Computed values

According to PET-OMat-S+D3(BJ) (machine-learned potential), Y2ScAlN4 in R-3m (R3m order with 40% unlike pairs) has an energy difference ΔE with respect to the R3m arrangement having 20% dissimilar-atom pairs of -6.576 meV atom⁻¹.